Computed values

tetragonal TaP (001) deposited on orthorhombic Sr2Sn (100); r2SCAN+rVV10; minimum distance across the interface d_min 2.91 Å; interface dipole (ID) 2.91 eV
TaN (10-10) [P-6m2] deposited on cubic ZnSe (110); r2SCAN+rVV10; minimum distance across the interface d_min 2.15 Å; interface dipole (ID) -0.252 eV
tetragonal CoPt (100) deposited on cubic InSb (110); r2SCAN+rVV10; minimum distance across the interface d_min 2.61 Å; interface dipole (ID) 0.420 eV
fcc Al (110) deposited on orthorhombic BaSiN2 (010); r2SCAN+rVV10; minimum distance across the interface d_min 2.09 Å; interface dipole (ID) 4.35 eV
hexagonal La (0001) deposited on hexagonal MoS2 (0001); r2SCAN+rVV10; minimum distance across the interface d_min 2.90 Å; interface dipole (ID) -1.40 eV
cubic C (100) deposited on cubic Cu3TaSe4 (100); r2SCAN+rVV10; minimum distance across the interface d_min 1.95 Å
monoclinic CoGe (100) deposited on cubic C (110); r2SCAN+rVV10; minimum distance across the interface d_min 2.02 Å
orthorhombic TiGe2 (010) deposited on rhombohedral RhF3 (0001); r2SCAN+rVV10; minimum distance across the interface d_min 1.91 Å; interface dipole (ID) -1.85 eV
tetragonal TiAl (110) deposited on β-ZrMo2O8 (001); r2SCAN+rVV10; minimum distance across the interface d_min 1.83 Å; interface dipole (ID) -1.03 eV
bcc Nb (111) deposited on trigonal Pr2O2Se (0001); r2SCAN+rVV10; minimum distance across the interface d_min 2.05 Å; interface dipole (ID) 1.27 eV
rhombohedral Ni3S2 (10-11) deposited on orthorhombic Ta3N5 (001); r2SCAN+rVV10; minimum distance across the interface d_min 1.92 Å; interface dipole (ID) 0.318 eV
P63/mmc Zn(0001) on Fm-3m Na2Te(111); r2SCAN+rVV10; minimum distance across the interface d_min 3.01 Å; interface dipole (ID) 1.63 eV
Fd-3m YNi2(110) on Pn-3m Cu2O(110); r2SCAN+rVV10; minimum distance across the interface d_min 2.04 Å
tetragonal Pd4S (100) deposited on orthorhombic Ca2SnO4 (010); r2SCAN+rVV10; minimum distance across the interface d_min 2.11 Å; interface dipole (ID) 1.94 eV
orthorhombic Cu2GeTe3 (010) deposited on monoclinic HfSe3 (001); r2SCAN+rVV10; minimum distance across the interface d_min 3.48 Å; interface dipole (ID) -0.225 eV
monoclinic YTaO4 (001) deposited on pyrochlore Ca2Ta2O7 (100); r2SCAN+rVV10; minimum distance across the interface d_min 2.05 Å; interface dipole (ID) 0.809 eV
bcc Nb (110) deposited on perovskite LaLuO3 (100); r2SCAN+rVV10; minimum distance across the interface d_min 2.17 Å; interface dipole (ID) 2.60 eV
trigonal Ni2In3 (0001) deposited on rhombohedral KNdTe2 (0001); r2SCAN+rVV10; minimum distance across the interface d_min 3.33 Å; interface dipole (ID) 3.31 eV
hexagonal WC (11-20) deposited on monoclinic AlGa3N4 (010) [wurtzite (11-20)]; r2SCAN+rVV10; minimum distance across the interface d_min 1.56 Å; interface dipole (ID) 1.37 eV
WC-type MoP (10-11) deposited on cubic GaSb (110); r2SCAN+rVV10; minimum distance across the interface d_min 2.52 Å; interface dipole (ID) -0.0574 eV
fcc Ag (100) deposited on trigonal Pr2O2Se (01-11); r2SCAN+rVV10; minimum distance across the interface d_min 2.42 Å; interface dipole (ID) 1.02 eV
orthorhombic CuTe (001) deposited on orthorhombic Bi2GeO5 (100), lattice match 2; r2SCAN+rVV10; minimum distance across the interface d_min 3.25 Å; interface dipole (ID) -0.298 eV
hexagonal C (0001) deposited on rhombohedral NaBiO3 (0001); r2SCAN+rVV10; minimum distance across the interface d_min 2.68 Å; interface dipole (ID) -0.0620 eV
Fm-3m Au(110) on Immm Sr2PdO3(001); r2SCAN+rVV10; minimum distance across the interface d_min 2.30 Å; interface dipole (ID) 2.43 eV